Relaxed structures from a DFT study of these cases:
- the reaction Zr* + DME(g) → Zr(DME)* (DME = 1,2-dimethoxyethane) at a top Zr atom (originally bonded to 6 F) on β-ZrF4(100)
- the reaction Zr(DME)* + 4 F* → Zr vacancy + ZrF4(DME)(g) (DME = 1,2-dimethoxyethane) at a top Zr atom (originally bonded to 6 F) on β-ZrF4(100)
- the reaction Zr* + 4 F* → Zr vacancy + ZrF4(g) at a top Zr atom (originally bonded to 6 F) on β-ZrF4(100)
- the reaction Zr* + 4 F* + DME(g) → Zr vacancy + ZrF4(DME)(g) (DME = 1,2-dimethoxyethane) at a top Zr atom (originally bonded to 6 F) on β-ZrF4(100)
- the etch reaction ZrF4(s) + DME(g) → ZrF4(DME)(g) (DME = 1,2-dimethoxyethane) of bulk ZrF4 (C2/c)
- a top Zr atom (originally bonded to 6 F) carrying 1 DME (DME = 1,2-dimethoxyethane) on β-ZrF4(100)

They can include metastable forms and reference structures, such as a clean host or a free molecule. Learned potentials proposed many of the starting structures, and made any amorphous part.

A slab (C4F128H10O2Zr32), relaxed in r2SCAN+rVV10 with the first 54 atoms held:
176
Lattice="12.5928 0 0 3.1541 12.1914 0 0 0 32.5" pbc="T T F"
F 8.293 0.229 6.013
F 3.203 1.425 6
F 3.574 6.325 6.014
F 11.076 7.521 6
F 10.513 4.226 6.604
F 6.764 6.041 6.618
F 5.794 10.322 6.604
F 14.638 12.137 6.618
F 1.495 4.386 6.896
F 9.369 10.482 6.896
F 5.878 0.895 7.079
F 13.751 6.991 7.079
F 4.005 3.724 7.285
F 11.879 9.819 7.285
Zr 4.113 1.719 7.613
Zr 2.83 5.574 7.57
Zr 11.987 7.815 7.613
Zr 10.704 11.67 7.57
F 10.845 2.102 8.087
F 6.126 8.197 8.088
F 8.74 5.354 8.188
F 4.021 11.45 8.188
F 11.486 5.972 8.32
F 6.767 12.068 8.32
F 4.787 5.819 8.4
F 12.66 11.915 8.4
Zr 11.532 0.152 8.48
Zr 10.416 4.125 8.471
Zr 6.812 6.248 8.48
Zr 5.697 10.221 8.471
F 7.436 0.999 9.049
F 2.662 2.151 9
F 2.717 7.094 9.049
F 10.536 8.247 9.001
F 0.376 1.393 9.327
F 5.309 2.244 9.284
F 8.855 3.015 9.265
F 12.305 3.808 9.312
F 6.688 4.335 9.289
F 8.249 7.488 9.327
F 13.182 8.34 9.285
F 4.135 9.111 9.265
F 7.586 9.904 9.312
F 14.561 10.431 9.289
F 2.225 4.56 9.396
F 10.1 10.656 9.396
F 10.72 0.757 10.428
Zr 7.088 2.545 10.386
Zr 1.327 2.974 10.4
F 10.132 5.055 10.414
F 6.001 6.853 10.428
Zr 2.369 8.641 10.386
Zr 9.201 9.069 10.4
F 5.413 11.15 10.414
F 6.198 0.958 11.448
F 14.098 7.046 11.447
F 9.713 7.284 11.444
F 1.834 1.198 11.459
F 8.638 1.644 11.488
F 3.099 3.343 11.488
F 8.027 4.057 11.459
F 3.923 7.743 11.487
F 10.951 9.437 11.508
F 13.487 9.582 11.534
F 3.306 10.155 11.454
F 8.664 10.751 11.531
F 12.281 2.461 11.569
F 5.619 3.465 11.562
F 13.402 4.636 11.556
F 7.575 8.55 11.568
Zr 9.385 5.394 12.339
Zr 4.662 11.482 12.341
F 12.211 0.099 12.365
Zr 10.608 1.465 12.365
F 10.289 3.486 12.387
F 7.497 6.196 12.373
Zr 5.887 7.561 12.374
F 5.583 9.581 12.355
F 12.958 11.787 12.734
F 5.089 5.68 12.752
F 11.39 5.676 12.777
F 6.663 11.776 12.799
F 2.693 5.182 13.144
F 12.481 7.879 13.11
F 10.561 11.257 13.143
F 4.601 1.782 13.203
Zr 4.29 3.812 13.171
Zr 13.403 5.994 13.172
Zr 12.19 9.912 13.167
Zr 8.683 12.073 13.158
F 6.91 1.255 13.948
F 1.479 0.642 13.991
F 9.296 1.798 13.973
F 2.625 2.847 14.022
F 8.611 4.351 14.014
F 9.401 6.766 13.962
F 2.17 7.352 14.007
F 4.575 7.896 13.973
F 14.099 9.733 14.033
F 8.396 10.105 14.003
F 3.93 10.413 13.987
F 11.802 1.844 14.1
F 6.225 3.661 14.055
F 13.066 4.064 14.069
F 7.093 7.97 14.082
F 10.605 8.922 14.108
F 4.886 0.115 15.117
Zr 0.962 2.296 15.147
Zr 7.802 2.731 15.097
F 4.177 4.597 15.115
F 12.702 6.332 15.109
Zr 8.875 8.406 15.136
Zr 3.102 8.856 15.148
F 12.085 10.755 15.093
F 9.58 3.231 16.08
F 4.893 9.246 16.136
F 8.217 0.988 16.197
F 2.669 1.472 16.175
F 6.021 2.186 16.155
F 1.886 3.905 16.241
F 8.047 6.755 16.18
F 3.516 7.03 16.191
F 9.788 10.031 16.223
F 10.451 7.546 16.302
F 13.962 8.345 16.256
F 15.304 10.495 16.317
F 0.298 0.717 16.4
F 12.133 3.061 16.459
F 7.346 4.204 16.526
F 7.483 9.16 16.475
Zr 4.505 1.082 17.045
Zr 3.351 5.137 17.036
Zr 11.281 11.259 17.022
Zr 12.385 7.241 17.061
F 11.523 5.353 17.217
F 6.697 11.448 17.248
F 13.293 11.898 17.171
F 4.114 3.19 17.339
F 5.393 5.711 17.251
F 11.965 9.311 17.317
F 14.101 6.07 17.422
F 9.399 12.158 17.434
Zr 10.629 3.531 17.917
Zr 7.326 5.736 17.895
Zr 6.02 9.489 17.951
Zr 15.216 11.814 18.04
H 1.151 2.766 18.088
F 9.255 5.239 18.17
F 4.4 10.795 18.266
F 11.335 1.579 18.383
F 7.204 7.662 18.478
F 4.72 8.215 18.548
F 9.006 2.724 18.566
F 14.405 10.216 18.704
F 4.37 1.154 18.934
F 3.395 5.116 18.923
F 12.218 7.262 18.935
F 11.368 11.319 18.912
O 1.308 0.984 19.078
C 1.436 2.417 19.072
H 2.476 2.672 19.272
F 11.397 3.998 19.599
F 6.854 4.976 19.551
F 6.717 10.097 19.614
H 0.783 2.88 19.81
H 13.14 11.274 20.336
H 5.06 11.66 20.318
C 1.546 0.49 20.41
O 15.06 11.987 20.351
H 10.154 0.769 20.91
H 2.32 1.09 20.891
C 13.738 11.956 20.93
C 0.24 0.548 21.148
H 12.457 1.571 21.263
H 13.816 11.59 21.954
H 0.316 0.079 22.133

A slab (C4F128H10O2Zr32), relaxed in r2SCAN+rVV10 with the first 54 atoms held:
176
Lattice="12.5928 0 0 3.1541 12.1914 0 0 0 32.5" pbc="T T F"
F 8.293 0.229 6.013
F 3.203 1.425 6
F 3.574 6.325 6.014
F 11.076 7.521 6
F 10.513 4.226 6.604
F 6.764 6.041 6.618
F 5.794 10.322 6.604
F 14.638 12.137 6.618
F 1.495 4.386 6.896
F 9.369 10.482 6.896
F 5.878 0.895 7.079
F 13.751 6.991 7.079
F 4.005 3.724 7.285
F 11.879 9.819 7.285
Zr 4.113 1.719 7.613
Zr 2.83 5.574 7.57
Zr 11.987 7.815 7.613
Zr 10.704 11.67 7.57
F 10.845 2.102 8.087
F 6.126 8.197 8.088
F 8.74 5.354 8.188
F 4.021 11.45 8.188
F 11.486 5.972 8.32
F 6.767 12.068 8.32
F 4.787 5.819 8.4
F 12.66 11.915 8.4
Zr 11.532 0.152 8.48
Zr 10.416 4.125 8.471
Zr 6.812 6.248 8.48
Zr 5.697 10.221 8.471
F 7.436 0.999 9.049
F 2.662 2.151 9
F 2.717 7.094 9.049
F 10.536 8.247 9.001
F 0.376 1.393 9.327
F 5.309 2.244 9.284
F 8.855 3.015 9.265
F 12.305 3.808 9.312
F 6.688 4.335 9.289
F 8.249 7.488 9.327
F 13.182 8.34 9.285
F 4.135 9.111 9.265
F 7.586 9.904 9.312
F 14.561 10.431 9.289
F 2.225 4.56 9.396
F 10.1 10.656 9.396
F 10.72 0.757 10.428
Zr 7.088 2.545 10.386
Zr 1.327 2.974 10.4
F 10.132 5.055 10.414
F 6.001 6.853 10.428
Zr 2.369 8.641 10.386
Zr 9.201 9.069 10.4
F 5.413 11.15 10.414
F 6.195 0.957 11.441
F 9.719 7.283 11.445
F 1.833 1.2 11.462
F 8.639 1.642 11.496
F 3.102 3.341 11.489
F 8.03 4.051 11.464
F 14.091 7.051 11.454
F 3.92 7.737 11.487
F 10.957 9.44 11.489
F 13.483 9.582 11.528
F 3.308 10.152 11.451
F 8.662 10.747 11.531
F 12.282 2.459 11.568
F 5.624 3.466 11.566
F 13.399 4.635 11.556
F 7.582 8.543 11.57
Zr 9.386 5.393 12.338
F 5.59 9.58 12.34
Zr 4.665 11.484 12.342
F 12.213 0.095 12.362
Zr 10.615 1.461 12.37
F 10.291 3.483 12.388
F 7.496 6.189 12.366
Zr 5.882 7.561 12.369
F 5.095 5.682 12.758
F 11.39 5.672 12.786
F 6.664 11.787 12.795
F 12.958 11.787 12.753
F 2.701 5.193 13.123
F 12.472 7.877 13.128
F 10.559 11.265 13.133
F 4.605 1.789 13.202
Zr 4.29 3.817 13.175
Zr 13.405 5.989 13.177
Zr 12.178 9.904 13.157
Zr 8.684 12.079 13.152
F 6.928 1.271 13.935
F 1.478 0.633 14.007
F 9.32 1.798 13.992
F 2.628 2.859 14.027
F 8.629 4.335 14.032
F 9.381 6.747 13.96
F 2.166 7.349 14.019
F 4.57 7.902 13.974
F 10.54 8.919 14.042
F 14.098 9.733 14.011
F 8.363 10.124 14.008
F 3.946 10.401 13.969
F 11.823 1.837 14.105
F 6.224 3.667 14.073
F 13.092 4.076 14.083
F 7.079 7.962 14.073
F 4.933 0.147 15.113
Zr 7.818 2.726 15.096
F 4.16 4.614 15.117
F 12.711 6.335 15.119
Zr 8.848 8.402 15.12
Zr 3.096 8.864 15.142
F 12.032 10.669 15.091
Zr 0.976 2.296 15.177
F 2.731 1.484 16.141
F 8.25 0.939 16.2
F 6.08 2.204 16.174
F 9.55 3.177 16.158
F 8.051 6.769 16.179
F 3.507 7.051 16.206
F 10.471 7.539 16.25
F 4.849 9.258 16.17
F 9.74 9.987 16.229
F 15.314 10.588 16.209
F 1.898 3.869 16.315
F 13.942 8.4 16.256
F 12.139 3.113 16.404
F 7.429 9.166 16.449
F 0.386 0.772 16.516
F 7.364 4.227 16.53
Zr 4.549 1.131 17.037
Zr 11.211 11.216 17.018
Zr 3.35 5.15 17.05
Zr 12.389 7.253 17.057
F 11.536 5.375 17.24
F 6.763 11.502 17.236
F 13.23 11.58 17.176
F 4.147 3.218 17.345
F 5.394 5.736 17.263
F 14.106 6.093 17.404
F 11.899 9.273 17.388
F 9.387 12.15 17.401
Zr 10.676 3.557 17.91
Zr 7.335 5.759 17.9
F 11.028 1.493 17.99
Zr 6.011 9.586 17.962
Zr 15.117 11.74 18.008
F 9.286 5.304 18.153
F 4.494 11.044 18.198
H 2.014 1.242 18.416
F 7.141 7.682 18.46
F 14.804 9.945 18.6
F 4.685 8.405 18.66
F 4.521 1.216 18.928
F 9.135 2.931 18.89
F 3.4 5.147 18.933
F 12.262 7.255 18.944
F 11.261 11.318 18.91
F 11.871 3.686 19.404
C 1.754 1.345 19.463
O 0.401 0.873 19.579
F 6.883 4.994 19.56
F 6.815 10.17 19.581
H 1.793 2.394 19.758
H 13.163 9.944 20.034
O 13.927 11.852 19.99
H 2.422 0.735 20.071
H 10.473 1.666 20.305
C 13.376 10.739 20.736
C 10.976 0.838 20.796
C 12.46 1.051 20.903
H 12.682 2.065 21.239
H 12.455 11.076 21.209
H 14.106 10.403 21.475
H 0.347 0.32 21.564
H 10.536 0.687 21.782

A slab (C4F128H10O2Zr32), relaxed in r2SCAN+rVV10 with the first 54 atoms held:
176
Lattice="12.5928 0 0 3.1541 12.1914 0 0 0 32.5" pbc="T T F"
F 8.293 0.229 6.013
F 3.203 1.425 6
F 3.574 6.325 6.014
F 11.076 7.521 6
F 10.513 4.226 6.604
F 6.764 6.041 6.618
F 5.794 10.322 6.604
F 14.638 12.137 6.618
F 1.495 4.386 6.896
F 9.369 10.482 6.896
F 5.878 0.895 7.079
F 13.751 6.991 7.079
F 4.005 3.724 7.285
F 11.879 9.819 7.285
Zr 4.113 1.719 7.613
Zr 2.83 5.574 7.57
Zr 11.987 7.815 7.613
Zr 10.704 11.67 7.57
F 10.845 2.102 8.087
F 6.126 8.197 8.088
F 8.74 5.354 8.188
F 4.021 11.45 8.188
F 11.486 5.972 8.32
F 6.767 12.068 8.32
F 4.787 5.819 8.4
F 12.66 11.915 8.4
Zr 11.532 0.152 8.48
Zr 10.416 4.125 8.471
Zr 6.812 6.248 8.48
Zr 5.697 10.221 8.471
F 7.436 0.999 9.049
F 2.662 2.151 9
F 2.717 7.094 9.049
F 10.536 8.247 9.001
F 0.376 1.393 9.327
F 5.309 2.244 9.284
F 8.855 3.015 9.265
F 12.305 3.808 9.312
F 6.688 4.335 9.289
F 8.249 7.488 9.327
F 13.182 8.34 9.285
F 4.135 9.111 9.265
F 7.586 9.904 9.312
F 14.561 10.431 9.289
F 2.225 4.56 9.396
F 10.1 10.656 9.396
F 10.72 0.757 10.428
Zr 7.088 2.545 10.386
Zr 1.327 2.974 10.4
F 10.132 5.055 10.414
F 6.001 6.853 10.428
Zr 2.369 8.641 10.386
Zr 9.201 9.069 10.4
F 5.413 11.15 10.414
F 6.195 0.955 11.436
F 14.091 7.047 11.444
F 9.712 7.285 11.446
F 1.832 1.195 11.454
F 8.637 1.642 11.49
F 3.095 3.341 11.495
F 8.028 4.055 11.463
F 13.394 4.638 11.55
F 3.922 7.741 11.487
F 10.958 9.441 11.497
F 13.491 9.579 11.54
F 3.309 10.154 11.456
F 8.666 10.744 11.535
F 12.281 2.46 11.566
F 5.623 3.466 11.565
F 7.572 8.55 11.567
Zr 9.383 5.393 12.341
Zr 4.663 11.484 12.344
F 12.211 0.097 12.367
Zr 10.609 1.464 12.368
F 10.288 3.485 12.386
F 7.494 6.192 12.37
Zr 5.887 7.56 12.367
F 5.581 9.581 12.367
F 5.089 5.681 12.745
F 12.96 11.785 12.746
F 11.386 5.675 12.78
F 6.666 11.782 12.79
F 2.692 5.183 13.132
F 12.473 7.88 13.122
F 10.56 11.271 13.135
F 4.6 1.789 13.188
Zr 4.293 3.818 13.177
Zr 13.399 5.99 13.163
Zr 12.18 9.911 13.166
Zr 8.684 12.083 13.152
F 6.915 1.283 13.926
F 1.491 0.647 13.983
F 9.305 1.795 13.982
F 2.641 2.851 14.043
F 8.625 4.342 14.029
F 9.386 6.759 13.964
F 2.175 7.351 13.985
F 4.577 7.88 13.971
F 14.094 9.733 14.042
F 8.368 10.126 14.015
F 3.92 10.412 13.998
F 11.812 1.856 14.092
F 6.223 3.676 14.071
F 13.083 4.068 14.069
F 7.086 7.961 14.082
F 10.556 8.931 14.063
F 4.92 0.156 15.111
Zr 7.809 2.729 15.102
F 4.161 4.609 15.118
F 12.718 6.328 15.1
Zr 8.856 8.412 15.13
Zr 3.102 8.827 15.126
F 12.041 10.71 15.095
Zr 0.97 2.304 15.155
F 9.575 3.172 16.125
F 4.881 9.234 16.127
F 8.195 0.959 16.186
F 2.665 1.467 16.196
F 6.041 2.207 16.174
F 8.08 6.761 16.208
F 3.504 7.029 16.201
F 13.946 8.34 16.241
F 9.752 10.03 16.238
F 0.291 0.705 16.346
F 1.888 3.875 16.293
F 10.466 7.578 16.26
F 15.288 10.428 16.355
F 12.154 3.073 16.455
F 7.373 4.216 16.537
F 7.459 9.138 16.476
Zr 4.512 1.109 17.047
Zr 12.375 7.24 17.049
Zr 11.241 11.245 17.034
Zr 3.341 5.134 17.057
F 11.47 5.375 17.14
F 13.264 11.815 17.08
F 5.393 5.713 17.236
F 6.765 11.445 17.154
F 4.127 3.205 17.36
F 14.082 6.065 17.417
F 11.953 9.309 17.352
F 9.388 12.175 17.479
Zr 10.673 3.564 17.922
Zr 7.321 5.746 17.903
Zr 5.994 9.59 17.937
Zr 15.142 11.79 17.948
F 4.492 11.103 18.129
F 9.263 5.261 18.211
F 11.327 1.537 18.258
F 7.016 7.664 18.457
F 4.56 8.531 18.637
F 9.108 2.781 18.713
F 4.239 1.129 18.916
F 3.429 5.189 18.933
F 12.174 7.22 18.918
F 14.422 10.311 18.899
F 11.429 11.382 18.908
H 1.031 1.746 19.246
F 11.75 3.921 19.447
F 6.85 4.966 19.547
F 6.772 10.179 19.562
O 12.598 0.139 20.019
C 1.073 1.108 20.129
H 2.035 0.598 20.18
H 3.369 10.41 20.796
H 10.92 1.916 20.94
H 9.426 0.947 20.951
H 0.898 1.724 21.011
H 13.548 11.163 20.988
C 3.09 11.403 21.155
C 10.201 1.398 21.581
C 14.296 11.408 21.751
H 3.819 11.751 21.887
H 9.74 2.124 22.248
O 10.825 0.423 22.406
H 14.275 10.614 22.505

A slab (C4F128H10O2Zr32), relaxed in r2SCAN+rVV10 with the first 54 atoms held:
176
Lattice="12.5928 0 0 3.1541 12.1914 0 0 0 32.5" pbc="T T F"
F 8.293 0.229 6.013
F 3.203 1.425 6
F 3.574 6.325 6.014
F 11.076 7.521 6
F 10.513 4.226 6.604
F 6.764 6.041 6.618
F 5.794 10.322 6.604
F 14.638 12.137 6.618
F 1.495 4.386 6.896
F 9.369 10.482 6.896
F 5.878 0.895 7.079
F 13.751 6.991 7.079
F 4.005 3.724 7.285
F 11.879 9.819 7.285
Zr 4.113 1.719 7.613
Zr 2.83 5.574 7.57
Zr 11.987 7.815 7.613
Zr 10.704 11.67 7.57
F 10.845 2.102 8.087
F 6.126 8.197 8.088
F 8.74 5.354 8.188
F 4.021 11.45 8.188
F 11.486 5.972 8.32
F 6.767 12.068 8.32
F 4.787 5.819 8.4
F 12.66 11.915 8.4
Zr 11.532 0.152 8.48
Zr 10.416 4.125 8.471
Zr 6.812 6.248 8.48
Zr 5.697 10.221 8.471
F 7.436 0.999 9.049
F 2.662 2.151 9
F 2.717 7.094 9.049
F 10.536 8.247 9.001
F 0.376 1.393 9.327
F 5.309 2.244 9.284
F 8.855 3.015 9.265
F 12.305 3.808 9.312
F 6.688 4.335 9.289
F 8.249 7.488 9.327
F 13.182 8.34 9.285
F 4.135 9.111 9.265
F 7.586 9.904 9.312
F 14.561 10.431 9.289
F 2.225 4.56 9.396
F 10.1 10.656 9.396
F 10.72 0.757 10.428
Zr 7.088 2.545 10.386
Zr 1.327 2.974 10.4
F 10.132 5.055 10.414
F 6.001 6.853 10.428
Zr 2.369 8.641 10.386
Zr 9.201 9.069 10.4
F 5.413 11.15 10.414
F 6.199 0.955 11.438
F 14.088 7.05 11.448
F 9.708 7.286 11.448
F 1.831 1.194 11.452
F 8.638 1.643 11.491
F 3.093 3.341 11.498
F 8.029 4.055 11.463
F 13.396 4.64 11.549
F 3.923 7.741 11.485
F 10.964 9.434 11.488
F 13.495 9.576 11.546
F 3.31 10.153 11.46
F 8.663 10.742 11.533
F 12.28 2.461 11.566
F 5.622 3.47 11.561
F 7.566 8.553 11.564
Zr 9.383 5.393 12.342
Zr 4.662 11.486 12.347
F 12.212 0.098 12.368
Zr 10.61 1.464 12.367
F 10.288 3.486 12.388
F 7.493 6.193 12.369
Zr 5.886 7.561 12.366
F 5.577 9.584 12.378
F 5.091 5.682 12.747
F 12.963 11.782 12.747
F 11.387 5.679 12.779
F 6.666 11.785 12.782
F 2.692 5.182 13.137
F 12.475 7.88 13.14
F 10.559 11.27 13.11
Zr 8.682 12.081 13.149
F 4.607 1.79 13.177
Zr 4.296 3.818 13.177
Zr 13.401 5.989 13.166
Zr 12.176 9.909 13.163
F 1.495 0.654 13.98
F 6.916 1.26 13.95
F 9.302 1.788 13.979
F 8.624 4.338 14.027
F 9.38 6.753 13.966
F 2.176 7.353 13.988
F 4.574 7.881 13.969
F 10.536 8.929 14.042
F 8.365 10.14 14.026
F 3.913 10.422 14.015
F 11.807 1.859 14.093
F 2.653 2.849 14.052
F 6.228 3.661 14.066
F 13.081 4.06 14.057
F 7.086 7.968 14.076
F 14.092 9.741 14.06
F 4.891 0.173 15.102
Zr 7.817 2.722 15.102
F 4.174 4.612 15.118
F 12.724 6.308 15.107
Zr 8.85 8.412 15.133
Zr 3.107 8.828 15.132
F 12.012 10.7 15.08
Zr 0.968 2.31 15.157
F 9.592 3.177 16.108
F 4.895 9.225 16.122
F 8.226 0.965 16.209
F 2.647 1.487 16.219
F 6.051 2.212 16.176
F 8.072 6.765 16.203
F 3.506 7.033 16.205
F 10.474 7.56 16.244
F 13.935 8.329 16.233
F 9.752 10.005 16.246
F 0.276 0.703 16.32
F 1.892 3.902 16.27
F 2.696 10.367 16.442
F 12.173 3.073 16.477
F 7.391 4.213 16.533
F 7.443 9.15 16.473
Zr 4.517 1.118 17.031
Zr 11.24 11.236 17.032
F 13.275 11.7 17.048
Zr 3.344 5.137 17.055
Zr 12.375 7.236 17.051
F 11.491 5.362 17.164
F 5.397 5.698 17.234
F 6.736 11.479 17.151
F 4.125 3.206 17.357
F 14.092 6.075 17.433
F 11.945 9.295 17.369
F 9.381 12.165 17.435
Zr 10.649 3.572 17.915
Zr 7.324 5.744 17.901
Zr 5.999 9.608 17.949
Zr 15.145 11.818 17.951
F 11.133 1.501 18.135
F 4.478 11.099 18.081
F 9.28 5.307 18.202
F 7.017 7.647 18.449
F 4.597 8.492 18.628
F 9.05 2.864 18.718
F 4.325 1.136 18.917
F 3.435 5.186 18.934
F 12.178 7.213 18.922
F 11.409 11.408 18.901
F 14.397 10.573 19.16
H 2.196 0.516 19.425
F 7.087 10.124 19.421
F 11.736 3.794 19.461
F 6.86 4.985 19.561
O 0.206 0.57 19.833
C 1.576 0.609 20.309
H 10.857 0.927 20.407
H 1.745 1.592 20.755
O 4.615 10.477 20.751
C 11.825 0.783 20.879
H 4.481 8.497 21.137
C 5.038 11.702 21.297
H 12.095 1.684 21.428
H 6.124 11.715 21.47
H 14.946 12.098 21.525
C 4.866 9.388 21.626
H 5.941 9.277 21.807
H 4.544 11.878 22.264
H 4.352 9.535 22.583
